Simulation summary

compound & space group & functional & result \\
\hline
Ta3In & Pm-3n & optB86b-vdW & net magnetic moment 0.00 μB/atom \\
orthorhombic Ti₂La₂O₇ & Cmc2₁, no. 36 & HSE06 hybrid DFT & net magnetic moment 0.00 μB/atom \\
AgMg2AlS4 & I-42m & r2SCAN meta-GGA & density 2.96 g/cm³; energy above competing phases 7 meV/atom; cohesive energy 3.99 eV/atom \\
hexagonal YCsO₂ & P6₃/mmc, no. 194 & r²SCANh & calculated band gap 4.11 eV \\
(0001) rhombohedral TiSc₈N₆ surface & R-3, no. 148 & r2SCAN meta-GGA & surface energy 1.59 J/m2 \\
tetragonal Ga₂Pt₂Gd & P4/nmm, no. 129 & r2SCAN meta-GGA & volume 18.4 Å³/atom \\
orthorhombic AlTi₂Ge₃ & Amm2, no. 38 & r2SCAN meta-GGA & root-mean-square Fermi velocity 4.40 10⁵ m/s \\
Ca(SH)I & P63mc & r²SCAN+rVV10 & shear modulus 9 GPa; Young's modulus 23 GPa \\
orthorhombic Ga₃Mn₅ & Cmmm, no. 65 & r²SCAN+DMFT at 600 K with a fixed double counting, paramagnetic, with an assumed rate for phonons & resistivity at 600 K by DMFT 196 μΩ cm; Seebeck coefficient at 600 K by DMFT 4.4 μV/K \\
BaCuAs & P63/mmc & r2SCAN meta-GGA & spin polarisation of the current, negative for the minority spin 0.00 %; lowest plasma frequency of any direction 0.55 eV; highest plasma frequency of any direction 0.94 eV; resistivity times mean free path 249.2 10⁻¹⁶ Ω m²; resistivity times mean free path, along the best axis 207.1 10⁻¹⁶ Ω m²; resistivity times mean free path, along the worst axis 420.6 10⁻¹⁶ Ω m² \\
B20 AlPd & - & r2SCAN meta-GGA & spin polarisation of the current, negative for the minority spin 0.00 %; lowest plasma frequency of any direction 4.18 eV; highest plasma frequency of any direction 4.18 eV; resistivity times mean free path 18.5 10⁻¹⁶ Ω m²; resistivity times mean free path, along the best axis 18.5 10⁻¹⁶ Ω m²; resistivity times mean free path, along the worst axis 18.5 10⁻¹⁶ Ω m² \\
rhombohedral GaSc₃O₆ & R-3, no. 148 & r²SCAN with the gap of HSE06, with independent particles & film's extinction coefficient k at 365 nm 0.00; film's refractive index n at 365 nm 2.05 \\